According to r2SCAN on HSE06 geometries, a nearest-neighbor Nb(Zr)–F(i) pair in m-zirconium oxide (charge +1, spin 1/2, about C1 symmetry, nucleus: Zr with 7 O at 2.05 to 2.28 Å, 3.03 Å from the atom with the most spin) (remark: a lower, rearranged state exists) has an e²qQ/h (⁹¹Zr) of -21.5 MHz and a Voronoi atomic spin population ρ of -0.006 electrons.